crystal	system	functional	remark	Bader charge of O (ground state) [e]	Bader charge of O (with the core hole, counting its charge) [e]	adsorbate's gain of Bader electrons with the core hole (which overstates the charge transfer)
α-cristobalite SiO2(101) with 4.9 single silanols per nm²	O atom (in C6H20HfN3O3Zr; bonded to Zr and Hf) of the adsorbed product of the step Zr-O-H* + Hf(NMe2)4 → Zr-O-Hf(NMe2)3* + HNMe2 (earlier: ZrCl4 binds at O-H and loses Cl as HCl, then H2O replaces the grafted group's Cl with OH, releasing HCl (three times)), coverage 0.61 per nm²	r2SCAN on r2SCAN+rVV10 geometries	the product may have lower forms	-1.23	-0.74	0.16
bare monoclinic HfO2(-111)	O atom (in OH; bonded to H, and to Hf of the surface; accepting an H bond from O) of reacted H2O (split into OH (on Hf) and H (on O)), coverage 0.76 per nm²	r2SCAN on r2SCAN+rVV10 geometries	other products may be lower	-1.28	-0.76	0.28